Computed values

formula; system; functional; remark; initial-state chemical shift of the In 1s binding energy from its mean in the defect-free film [eV]; In 1s binding energy shift without final-state effects, relative to the same atom in the absence of the defect [eV]
amorphous 3:2:1 indium-gallium-zinc oxide; "In atom (bonded to 7 O; to 6 O without the defect; 2.58 Å from the defect) at interstitial H (charge +1; as a hydroxyl; nearest metals Zn at 2.3 Å, Ga at 2.4 Å, In at 2.6 Å, Ga at 3.0 Å and In at 3.0 Å)"; r2SCAN meta-GGA; "not checked against measurements; a learned potential made the glass; without the cell's charged background, about 0.2 eV higher per unit of positive charge; with the core hole its sign may differ"; 0.52; 0.14
amorphous 2:3:1 indium-gallium-zinc oxide; "In atom (bonded to 5 O and 1 H; to 7 O without the defect; 2.06 Å from the defect) at an O vacancy with one H 2.9 Å away (charge -1; as H on metal; the missing O was bonded to 2 In and 2 Ga; the metals nearest to the vacant site are Zn at 0.9 Å, In at 2.2 Å, In at 2.4 Å, Ga at 2.6 Å and Zn at 3.4 Å)"; r2SCAN meta-GGA; "not checked against measurements; a learned potential made the glass; metals trap two of the electrons, and in HSE06 such forms are almost never as stable as charge +1; without the cell's charged background, about 0.2 eV higher per unit of positive charge; with the core hole its sign may differ"; 0.20; 0.29
amorphous In-Ga mixed oxide with a molar In-to-Ga ratio of 1:2; "In atom (bonded to 5 O; 2.89 Å from the defect) at an O vacancy (charge 0; the missing O was bonded to 2 In and 1 Ga; nearest metals Ga at 1.6 Å, In at 1.7 Å, In at 2.7 Å, In at 2.9 Å and Ga at 3.4 Å)"; r2SCAN meta-GGA; "not checked against measurements; a learned potential made the glass; with the core hole its sign may differ"; 0.37; 0.22
amorphous In-Zn oxide (In:Zn = 5:1); "In atom (bonded to 5 O; 3.64 Å from the defect) at an O vacancy (charge +2; the missing O was bonded to 4 In; nearest metals In at 2.4 Å, In at 2.4 Å, In at 2.6 Å, In at 2.7 Å and In at 3.6 Å)"; r2SCAN meta-GGA; "not checked against measurements; a learned potential made the glass; without the cell's charged background, about 0.2 eV higher per unit of positive charge; with the core hole its sign may differ"; 0.48; -0.05